Computed values

Compound, Symmetry, Case, Functional, Remark, Energy relative to the Amm2 order [meV/atom]
Hf3ZrO8, P-42m, -, SevenNet-l3i5 (machine-learned potential), -, -0.692
TaNbB2, Cc, -, PW91, doubtful: it includes the strain energy of another functional's geometry, 0.577
Hf₃O₈Sn, "P-43m, cubic", -, SevenNet-l3i5 (machine-learned potential), -, -10.34
Al₃As₄B, "Amm2, orthorhombic", Imm2 order, PBE, doubtful: it includes the strain energy of another functional's geometry, -0.003
N₃Nb₂Ta, "Cmcm, orthorhombic", Cmcm order with 56% unlike pairs, MACE-MPA-0 (machine-learned potential), -, -1.296
HfOS₃Zr, "Imma, orthorhombic", Imm2 order with 36% unlike pairs, PBE, -, 26.79
BaO₆SrZr₂, "P4/mmm, tetragonal", -, PBEsol, -, 2.286
HfZrRe2Si2, P-62m, -, PW91, doubtful: it includes the strain energy of another functional's geometry, -0.573
NbO₆ScSr₂, "P4/mmm, tetragonal", -, PBEsol, -, 3.456
Al₂As₅B₂In₄Sb₃, "C2, monoclinic", -, PBEsol, -, -1.596